1. Al₆FeGe₂ [P-62m], (10-10) face, 5.8 Å film: HSE12 (remark: doubtful: it includes the strain energy of another functional's geometry) surface energy σ 0.83 J/m²
2. Y₂PTe [R-3m], (11-20) face, 4.1 Å film: r2SCAN+SOC (remark: doubtful: it includes the strain energy of another functional's geometry) surface energy σ 1.03 J/m²
3. Fe₂Mn [Fmmm], (001) face, 11.9 Å film: MEAM (force field) surface energy σ 2.31 J/m²
4. VNbC [C2/m], (010) face, 4.5 Å film: PET-OMAD-S (machine-learned potential) surface energy σ 3.06 J/m²
5. Cu4Al [I4/m], (100) surface, 8.6 Å film: PBEsol surface energy σ 1.91 J/m²
6. Co₃Ta [I4/mmm], (100) face, 3.6 Å film: EAM (force field) surface energy σ 2.29 J/m²
7. Al₂Sr₃Si₂ [Immm], (010) face, 4.8 Å film: HSE06 (remark: doubtful: it includes the strain energy of another functional's geometry) surface energy σ 0.77 J/m²
8. BiIn₃Se [P2₁/m], (100) face, 13.0 Å film: PET-OMAD-S (machine-learned potential) surface energy σ 0.44 J/m²
9. AlHf₄C₂Se [P-6m2], (11-20) face, 6.6 Å film: LDA (remark: doubtful: it includes the strain energy of another functional's geometry) surface energy σ 2.56 J/m²
10. ordered Sr₀.₅Ca₂.₅Zn₂ [P4/mmm], (110) face, 5.2 Å film: PBEsol surface energy σ 0.61 J/m²
11. Pb₂MgSSe₂ [P3m1], (11-20) face, 8.2 Å film: PET-OMat-S (machine-learned potential) surface energy σ 0.22 J/m²
12. Y₅SbBi₄ [Immm], (100) face, 8.8 Å film: r2SCAN surface energy σ 1.02 J/m²
13. AlB2-type molybdenum diboride, (11-20) face, 6.0 Å film: PET-OMAD-S (machine-learned potential) surface energy σ 2.38 J/m²
14. Ni₂BaGe [P6₃/mmc], (10-10) face, 7.1 Å film: HSE06 (remark: doubtful: it includes the strain energy of another functional's geometry) surface energy σ 1.12 J/m²
15. In₅PAs₂Sb₂ [Imm2], (100) face, 8.8 Å film: r2SCAN+SOC (remark: doubtful: it includes the strain energy of another functional's geometry) surface energy σ 0.50 J/m²
16. TiAu2Cu [P4/mmm], (110) surface, 8.4 Å film: PBEsol surface energy σ 1.52 J/m²